First-principles data

- InGaAlN3 [P3m1], at a (0001) biaxial strain of -1.5%, indices referred to the ordered structure's axes: DFT-PBE a-axis lattice constant 3.242 angstrom, unit-cell parameter c 8.216 angstrom
- WSiO4 [I-4m2], Sb substituting for W, 1 in 4: DFT-PBE a-axis lattice constant 6.206 angstrom, unit-cell parameter c 6.340 angstrom, mean distance between the dopant and its 4 nearest neighbours 2.133 angstrom, relative change in volume per atom 15.72 %
- Ge2Si5C [I-4]: DFT-PBE a-axis lattice constant 5.262 angstrom, unit-cell parameter c 10.37 angstrom, density 3.442 g cm⁻³, average nearest-neighbor distance 2.118 angstrom, shortest interatomic distance 1.953 angstrom
- Ni2CuAl3 [P4mm], Mn substituting for Ni (next to 9 Al, 1 Cu and 4 Ni), 1 in 8: DFT-PBEsol a-axis lattice constant 3.000 angstrom, unit-cell parameter c 8.236 angstrom, mean distance between the dopant and its 14 nearest neighbours 2.697 angstrom, relative change in volume per atom 0.066 %
- α-germanium monosulfide, substitutional P on the S site, site fraction 1/16: r2SCAN+rVV10 a-axis lattice constant 10.48 angstrom, unit-cell parameter b 3.572 angstrom, unit-cell parameter c 4.478 angstrom, mean distance between the dopant and its 3 nearest neighbours 2.394 angstrom, relative change in volume per atom -1.141 %
- ordered In0.5Al1.5O3 [R3], substitutional N on the O site (4-fold site), x_N = 16.7%: DFT-PBEsol a-axis lattice constant 5.018 angstrom, unit-cell parameter c 13.40 angstrom, mean distance between the dopant and its 4 nearest neighbours 2.018 angstrom, relative change in volume per atom 2.272 %
- Hf3ZrS7Se [P1]: PBE+D3(BJ) a-axis lattice constant 3.630 angstrom, unit-cell parameter b 6.287 angstrom, unit-cell parameter c 12.14 angstrom
- TiGeSi [F222]: DFT-PBE a-axis lattice constant 4.933 angstrom, unit-cell parameter b 8.466 angstrom, unit-cell parameter c 8.704 angstrom
- Laves phase CsBi2 [Fd-3m], substitutional Sn on the Bi site, site fraction 1/16: DFT-PBE a-axis lattice constant 9.818 angstrom, mean distance between the dopant and its 6 nearest neighbours 3.434 angstrom, relative change in volume per atom -0.105 %
- wurtzite CuI [P63mc], Mn substituting for Cu, 1 in 18: DFT-PBEsol a-axis lattice constant 4.203 angstrom, unit-cell parameter c 6.929 angstrom, mean distance between the dopant and its 4 nearest neighbours 2.655 angstrom, relative change in volume per atom 0.899 %
- TiWC [P3m1]: DFT-PBE a-axis lattice constant 3.008 angstrom, unit-cell parameter c 4.833 angstrom
- Al4PAs3 [Pmm2], Cd substituting for Al (next to 4 As), 1 in 16: DFT-PBEsol a-axis lattice constant 3.990 angstrom, unit-cell parameter b 7.990 angstrom, unit-cell parameter c 5.656 angstrom, mean distance between the dopant and its 4 nearest neighbours 2.578 angstrom, relative change in volume per atom 0.990 %